crystal; symmetry; functional; result
CsCrP2O2Se4S; C2, monoclinic; r2SCAN+rVV10; "electrons per atom (filled shells, O 2p) 4.9; band centre from the valence band top (filled shells, O 2p) -5.73 eV; electrons per atom (filled shells, Se 4p) 4.2; band centre from the valence band top (filled shells, Se 4p) -3.49 eV; electrons per atom (filled shells, S 3p) 4.5; band centre from the valence band top (filled shells, S 3p) -3.39 eV"
La4Pd12Sn; Im-3m, cubic; DFT (r2SCAN); "electrons per atom (filled shells, La 5d) 2.0; band centre from the Fermi level (filled shells, La 5d) -3.21 eV; electrons per atom (filled shells, La 4f) 0.2; band centre from the Fermi level (filled shells, La 4f) -2.71 eV; electrons per atom (filled shells, Pd 4d) 9.3; band centre from the Fermi level (filled shells, Pd 4d) -3.17 eV"
La6CuSe5; C2/m, monoclinic; r2SCAN+rVV10; "electrons per atom (filled shells, La 5d) 2.2; band centre from the Fermi level (filled shells, La 5d) -2.71 eV; electrons per atom (filled shells, La 4f) 0.2; band centre from the Fermi level (filled shells, La 4f) -2.47 eV; electrons per atom (filled shells, Cu 3d) 9.6; band centre from the Fermi level (filled shells, Cu 3d) -3.18 eV"
BaAgGaSn2; I-4m2, tetragonal; DFT (r2SCAN); "electrons per atom (filled shells, Ga 4p) 2.2; band centre from the Fermi level (filled shells, Ga 4p) -3.65 eV; electrons per atom (filled shells, Sn 5s) 1.4; band centre from the Fermi level (filled shells, Sn 5s) -7.70 eV; electrons per atom (filled shells, Sn 5p) 3.1; band centre from the Fermi level (filled shells, Sn 5p) -2.80 eV"
Co2IrPt3; Cmmm, orthorhombic; DFT (r2SCAN); "electrons per atom (filled shells, Co 3d) 7.6; band centre from the Fermi level (filled shells, Co 3d) -2.83 eV; electrons per atom (filled shells, Ir 5d) 8.0; band centre from the Fermi level (filled shells, Ir 5d) -3.26 eV; electrons per atom (filled shells, Pt 5d) 8.9; band centre from the Fermi level (filled shells, Pt 5d) -3.90 eV"
GdCu2Si2; I4/mmm; DFT (r2SCAN); "electrons per atom (filled shells, Gd 5d) 2.4; band centre from the Fermi level (filled shells, Gd 5d) -3.01 eV; electrons per atom (filled shells, Gd 4f) 7.0; band centre from the Fermi level (filled shells, Gd 4f) -5.19 eV; electrons per atom (filled shells, Cu 3d) 9.7; band centre from the Fermi level (filled shells, Cu 3d) -3.84 eV"
RbMnVO4; P63; r2SCAN+U; "electrons per atom (filled shells, O 2p) 5.0; band centre from the valence band top (filled shells, O 2p) -3.25 eV"
KScP2Se7; C2, monoclinic; r2SCAN+rVV10; "electrons per atom (filled shells, K 3p) 6.0; band centre from the valence band top (filled shells, K 3p) -13.35 eV; electrons per atom (filled shells, Sc 3d) 1.6; band centre from the valence band top (filled shells, Sc 3d) -1.92 eV; electrons per atom (filled shells, P 3p) 3.0; electrons per atom (filled shells, Se 4p) 4.5"
Cs2Cd2O3; P21/c, monoclinic; DFT (r2SCAN); "electrons per atom (filled shells, Cs 5p) 5.9; band centre from the valence band top (filled shells, Cs 5p) -7.73 eV; electrons per atom (filled shells, Cd 4d) 9.9; band centre from the valence band top (filled shells, Cd 4d) -6.96 eV; electrons per atom (filled shells, O 2p) 5.3; band centre from the valence band top (filled shells, O 2p) -1.31 eV"
NbPd6Au2; P42/mnm, tetragonal; DFT (r2SCAN); "electrons per atom (filled shells, Nb 4d) 3.9; band centre from the Fermi level (filled shells, Nb 4d) -3.47 eV; electrons per atom (filled shells, Pd 4d) 9.3; band centre from the Fermi level (filled shells, Pd 4d) -2.76 eV; electrons per atom (filled shells, Au 5d) 9.6; band centre from the Fermi level (filled shells, Au 5d) -4.77 eV"
TlVCl4; I41/amd; r2SCAN+U+rVV10; "electrons per atom (filled shells, Tl 6s) 2.0; band centre from the valence band top (filled shells, Tl 6s) -3.59 eV; electrons per atom (filled shells, Tl 6p) 0.7; electrons per atom (filled shells, V 3d) 3.4; band centre from the valence band top (filled shells, V 3d) -2.23 eV; electrons per atom (filled shells, Cl 3p) 5.4"
Mo3S3I; R-3, rhombohedral; DFT (r2SCAN); "electrons per atom (filled shells, Mo 4d) 5.2; band centre from the Fermi level (filled shells, Mo 4d) -2.66 eV; electrons per atom (filled shells, S 3p) 4.5; band centre from the Fermi level (filled shells, S 3p) -3.83 eV; electrons per atom (filled shells, I 5p) 5.0; band centre from the Fermi level (filled shells, I 5p) -3.54 eV"
ordered PdGa0.75Al0.25; R3, rhombohedral; DFT (r2SCAN); "electrons per atom (filled shells, Pd 4d) 9.3; band centre from the Fermi level (filled shells, Pd 4d) -3.58 eV; electrons per atom (filled shells, Ga 4s) 1.1; band centre from the Fermi level (filled shells, Ga 4s) -6.87 eV; electrons per atom (filled shells, Ga 4p) 2.1; band centre from the Fermi level (filled shells, Ga 4p) -3.89 eV"
RbK3(O2)3; R-3c; DFT (r2SCAN); "electrons per atom (filled shells, Rb 4p) 6.0; band centre from the Fermi level (filled shells, Rb 4p) -11.21 eV; electrons per atom (filled shells, K 3p) 6.0; band centre from the Fermi level (filled shells, K 3p) -13.72 eV; electrons per atom (filled shells, O 2p) 4.4; band centre from the Fermi level (filled shells, O 2p) -4.15 eV"
Ti2CuGa; P4/mmm, tetragonal; DFT (r2SCAN); "electrons per atom (filled shells, Ga 4p) 2.7; band centre from the Fermi level (filled shells, Ga 4p) -2.87 eV"
Sc2AgGe2; P4/mbm, tetragonal; DFT (r2SCAN); "electrons per atom (filled shells, Ge 4p) 3.2; band centre from the Fermi level (filled shells, Ge 4p) -3.12 eV"